First-principles data

Within r2SCAN, Y$_3$Au$_4$ in R$\bar{3}$ is found to have an elastic constant (C15) of -1.5 GPa. Within r²SCAN+U, BiNiO$_3$ (bismuth nickelate) in R3 is found to have an elastic constant (C15) of -5.3 GPa.